With hybrid DFT (HSE06), we obtain for Pb$_{2}$In$_{2}$S$_{3}$Po$_{2}$ (space group P$\bar{3}$m1, No. 164) a calculated band gap of 0.0 eV. As measured, SnSe2 (P-3m1) has a band gap of 1.02 eV. Calculations on SnSe$_{2}$ (space group R$\bar{3}$m, No. 166) with revM06 yield a calculated band gap of 2.4 eV. Calculations on LaZrSbO$_{6}$ (space group P312, No. 149) with TASK yield a calculated band gap of 4.7 eV. Calculations on CsRbPtCl$_{4}$Br$_{2}$ (space group I$\bar{4}$m2, No. 119) with hybrid DFT (HSE06) yield a calculated band gap of 2.9 eV. Calculations on Ta$_{2}$Nb$_{7}$ (space group C2/m, No. 12) (under an applied pressure of 8 GPa) with r²SCAN+rVV10 yield a calculated band gap of 0.0 eV. Calculations on YCrO3 (space group Pnma) (-0.8% uniaxial strain along [100]) with hybrid DFT (HSE06) (remark: not the ground state) yield a calculated band gap of 4.1 eV. As measured, PtS (P42/mmc) has a band gap of 0.64 eV (thermal gap). Calculations on PtS (space group Fm$\bar{3}$m, No. 225) with M06-SX yield a calculated band gap of 0.0 eV. With hybrid DFT (HSE06), we obtain for Ni$_{2}$PdSn$_{2}$ (space group P3m1, No. 156) a calculated band gap of 0.0 eV. Calculations on Ti2ReIr2CoAl2 (space group P-4m2) with DFT-PBEsol yield a calculated band gap of 0.0 eV. Calculations on LiAlO2 (space group P63/mmc) (at 12 GPa) with LDA (VWN) yield a calculated band gap of 4.3 eV. With N12, we obtain for SrMnBi2 (space group I-4m2) (at 6 GPa) a calculated band gap of 0.0 eV. Calculations on NaGaPH (space group P6$_{3}$mc, No. 186) with hybrid DFT (HSE06) yield a calculated band gap of 2.8 eV.